formula & space group & case & method & result \\
\hline
MgZn$_{3}$S$_{2}$Te$_{2}$ & R3m, #160 & - & DFT-LDA & lowest optical phonon at the zone centre (negative if imaginary) 19.01 cm⁻¹ \\
Ga$_{5}$N$_{2}$AsSb$_{2}$ & Cm, #8 & - & r2SCAN meta-GGA & lowest optical phonon at the zone centre (negative if imaginary) 54.56 cm⁻¹ \\
RbH$_{2}$I & Pmmn, #59 & in the CsH$_{2}$I lattice & r2SCAN+D3(BJ) & lowest optical phonon at the zone centre (negative if imaginary) -162.7 cm⁻¹ \\
In2Ga2AsSb3 & Pmm2 & - & r2SCAN meta-GGA & lowest optical phonon at the zone centre (negative if imaginary) 41.47 cm⁻¹; mean lattice thermal conductivity at 300 K 11.79 W/(m K); mean lattice thermal conductivity at 300 K with a single isotope of each element 11.89 W/(m K) \\